Computed values

| Crystal | System | Method | Remark | Common logarithm of the equilibrium binding constant at 25 °C |
|---|---|---|---|---|
| aqueous-phase ligand exchange equilibrium [Ir(NH$_3$)(H$_2$O)$_5$]³⁺ + NH$_3$ ⇄ [Ir(NH$_3$)$_2$(H$_2$O)$_4$]³⁺ + H$_2$O | - | ωB97M-V/SMD//B3LYP-D4 with 12 explicit outer waters plus a DLPNO-CCSD(T) correction found without them | the same calculation in ωB97M-V/SMD missed its lab check; the method's mean absolute error on like measurements is 2.3 log units | 12.0 |
| aqueous-phase complex formation equilibrium [Ru(H$_2$O)$_6$]³⁺ + C$_7$H$_5$N$_2$⁻ ⇄ [Ru(C$_7$H$_6$N$_2$)(OH)(H$_2$O)$_4$]²⁺ + H$_2$O | ligand, in any protonation state: benzimidazole | r2SCAN-D4/SMD//B3LYP-D4 with 12 explicit outer waters | the same calculation in ωB97M-V/SMD missed its lab check; the method's mean absolute error on like measurements is 1.9 log units | 21.7 |
| aqueous-phase ligand exchange equilibrium [Au(H$_2$O)$_4$]³⁺ + C$_3$H$_4$N$_2$ ⇄ [Au(C$_3$H$_4$N$_2$)(H$_2$O)$_3$]³⁺ + H$_2$O | ligand, in any protonation state: pyrazole | r2SCAN-D4/SMD//B3LYP-D4 with no outer waters | the same calculation in ωB97M-V/SMD missed its lab check; the method's mean absolute error on like measurements is 8.8 log units | 16.0 |
| reaction [Ni(H$_2$O)$_6$]²⁺ + NCS⁻ ⇌ [Ni(NCS)(H$_2$O)$_5$]⁺ + H$_2$O in aqueous solution | ligand, in any protonation state: thiocyanate | LC-ωPBE-D3(BJ)/SMD//B3LYP-D4 with no outer waters | the same calculation in ωB97M-V/SMD missed its lab check; the method's mean absolute error on like measurements is 8.8 log units | 8.0 |